Simulation summary

According to DFT (r2SCAN), a Ge-on-Ga substitution (Ge_Ga) in GaAg₃Au₃ (P6₃/m) (1 in 4) has a density of states within about 0.4 eV of the Fermi energy of 0.277 states/eV per atom.
According to hybrid DFT (HSE06), a Fe-on-Mn substitution (Fe_Mn) in MnTiO₄ (I-4m2) (1 in 5) (remark: doubtful: it includes the strain energy of another functional's geometry) has a substitutional energy of 1.5 eV.
According to hybrid DFT (HSE06), a neutral vacancy on the Nb sublattice (V_Nb) (next to 4 S and 2 Se) in MoNbS₂Se₂ (Imm2) (24-atom cell) has a density of states within about 0.4 eV of the Fermi energy of 0.196 states/eV per atom.
According to DFT (r2SCAN), RuMnLaP₂(100) surface (I-4m2) (6.0 Å film) has a magnetization M of 0.6 μ_B/atom.